La₂NS (R3̄m, No. 166) by PBEsol -> rigidity modulus 53 GPa, tensile modulus 136 GPa
NaTa₁₂Nb₄W₅TeSe (P4/nmm, No. 129) by r²SCAN -> rigidity modulus 46 GPa, tensile modulus 123 GPa
Y4Zr3Nb4C8 (C2/m) by r²SCAN -> rigidity modulus 80 GPa, tensile modulus 199 GPa
LuBi₂Cu₃O₃Se₃ (Pmmn, No. 59) by r²SCAN -> rigidity modulus 36 GPa, tensile modulus 96 GPa
NbIr₄Zn₃ (C2/m, No. 12) by PBEsol -> rigidity modulus 114 GPa, tensile modulus 291 GPa
VO (Pmmn, No. 59) by r²SCAN+U -> rigidity modulus 105 GPa, tensile modulus 264 GPa
Ca15Ti15Ru2O48 (P1) by r²SCAN -> rigidity modulus 99 GPa, tensile modulus 251 GPa
TiAg₂Al₅ (P4/nmm, No. 129) by r²SCAN -> rigidity modulus 68 GPa, tensile modulus 170 GPa
Y₄Rh₃O₄(OH)₂Se₂S₂ (P3̄m1, No. 164) by r²SCAN+D4 -> rigidity modulus 41 GPa, tensile modulus 108 GPa
NaCl-type SnAs by r²SCAN+rVV10 -> rigidity modulus 44 GPa, tensile modulus 111 GPa
LaPt₂B (P6₂22, No. 180) by r²SCAN -> rigidity modulus 35 GPa, tensile modulus 98 GPa
Hf2Ta13Hg3 (Cmm2) by r²SCAN -> rigidity modulus 54 GPa, tensile modulus 144 GPa
La3Ga3Mo2O12 (P1) by r²SCAN -> rigidity modulus 49 GPa, tensile modulus 127 GPa
InGaO₂ (R3̄m, No. 166) by r²SCAN -> rigidity modulus 83 GPa, tensile modulus 211 GPa
Li₃Ga₇Ge₆N₁₆ (P6₃, No. 173) by r²SCAN -> rigidity modulus 103 GPa, tensile modulus 256 GPa
YSi (Cmcm, No. 63) by r²SCAN -> rigidity modulus 66 GPa, tensile modulus 159 GPa